Within PBEsol ΔSCF on r2SCAN geometries, Ca on Ga's site next to Ti on Ga's site in β-Ga2O3 (C2/m) (charge 0, on the Ga site with 6 O at 1.94 to 2.07 Å, atom: Ca with 6 O at 2.15 to 2.35 Å, part of the defect) (remark: such values missed their lab check, which had only other elements) is found to have a Ca 2p core-level shift with respect to Ca_Ga in the -1 charge state of 0.56 eV.